1. tetragonal K3Cu2F7(103) slab (I4/mmm, #139), terminated by F over half a layer of K and CuF: r2SCAN Cu magnetic moment (topmost sites, within atomic spheres) 0.70 μB
2. magnesite (MgCO3) (R-3c), Zn on Mg's site, in the growth that favours it most: r²SCAN with HSE06 band edges (remark: further charges may be stable) charge-state 0 formation energy (E_F at the VB maximum) 0.08 eV
3. monoclinic SrMgP3O2N5 (P2_1/c, #14), self-localized electron: r2SCAN polaron self-trapping energy 0.66 eV, depth of the level below the bottom of the conduction band 3.39 eV, strain energy of the distorted lattice 2.73 eV, activation energy for hopping 0.66 eV
4. ABW-type RbAlSiO4, point defect Si(Al): DD-RSH-CAM (remark: further charges may be stable) (+/-) thermodynamic transition level above the valence band edge 8.40 eV, (+/-) thermodynamic transition level below the conduction band edge 0.79 eV
5. Sr3(BO3)P (P63/mmc), B vacancy: r²SCAN with HSE06 band edges (remark: further charges may be stable) (+/-) thermodynamic transition level above the valence band edge 0.24 eV, (+/-) thermodynamic transition level below the conduction band edge 2.67 eV, (-/2-) thermodynamic transition level above the valence band edge 1.13 eV, (-/2-) thermodynamic transition level below the conduction band edge 1.78 eV, (2-/3-) thermodynamic transition level above the valence band edge 1.62 eV, (2-/3-) thermodynamic transition level below the conduction band edge 1.29 eV
6. 1T-CrSe2, Cr–Se exchange defect, charge: 0: r²SCAN+rVV10 close anti-site pair energy 2.87 eV
7. SrPdAgGe2 (I-4m2), (001) surface, ending in half a plane of Sr over Ge: r2SCAN workfunction 2.37 eV
8. fischesserite (Ag3AuSe2), point defect Au(Ag), at the chemical potential limit most favorable to the defect: r²SCAN with HSE06 band edges formation energy with the Fermi level at midgap 0.51 eV
9. CaMgP2O7 (P-1), Mg vacancy: r²SCAN with HSE06 band edges ZPL energy for electron capture by the -1 charge state 4.75 eV, Franck–Condon shift for electron capture at charge -1 1.67 eV, average phonon energy for electron capture in charge state -1 77 meV, lower bound on the Huang–Rhys factor S for electron capture in charge state -1 21.6, classical nonradiative multiphonon (NMP) barrier for electron capture in charge state -1 1.43 eV, vertical emission energy for radiative electron capture by the -1 state 3.09 eV
10. AgCd2AlTe4 (I-42m), Cd on Ag's site: HSE06 (+/0) thermodynamic transition level above the valence band edge 1.81 eV, (+/0) thermodynamic transition level below the conduction band edge 0.02 eV
11. Cu2ZnSiTeS3 (Cm), Ni on Zn's site: r²SCAN with HSE06 band edges (remark: further charges may be stable) (0/-) thermodynamic transition level above the valence band edge 0.98 eV, (0/-) thermodynamic transition level below the conduction band edge 0.87 eV
12. orthorhombic CrMoO4(111) slab (Cmm2, #35), terminated by half a layer of Cr over O and MoO: r2SCAN surface formation energy 1.46 J/m^2